Simulation summary

Formula & System & Theory & Remark & Result \\
\hline
wurtzite Al₀.₈₆B₀.₁₄N(0001) capacitor with short-circuited Mo(111) electrodes & 8 cation planes thick, ordered alloy with zigzag chains of the rarer cation, bcc Mo strained to fit the film, abrupt single-domain model, at the interface that the polarization points toward & r²SCAN+rVV10 & not checked against measurements; the film reconstructed here & 2D density of N(film)···Mo(electrode) close contacts 3.6 per nm²; smallest interatomic separation between film-side N and electrode-side Mo 2.34 Å; average N(film)–Mo(electrode) contact distance 2.39 Å; 2D density of B(film)···Mo(electrode) close contacts 1.8 per nm²; smallest interatomic separation between film-side B and electrode-side Mo 2.44 Å; average B(film)–Mo(electrode) contact distance 2.44 Å \\
wurtzite Al₀.₆₇Sc₀.₃₃N(0001) capacitor with short-circuited Mo(110) electrodes & 8 cation planes thick, ordered alloy with zigzag chains of the rarer cation, bcc Mo strained to fit the film, abrupt single-domain model, with 1/3 N added for each outermost cation at its top interface, polarized away from the top interface, at the interface that the polarization points toward & r²SCAN+rVV10 & not checked against measurements; an electrode reconstructed & 2D density of N(film)···Mo(electrode) close contacts 1.2 per nm²; smallest interatomic separation between film-side N and electrode-side Mo 2.62 Å; average N(film)–Mo(electrode) contact distance 2.62 Å; 2D density of Al(film)···Mo(electrode) close contacts 14.5 per nm²; smallest interatomic separation between film-side Al and electrode-side Mo 2.76 Å; average Al(film)–Mo(electrode) contact distance 2.90 Å \\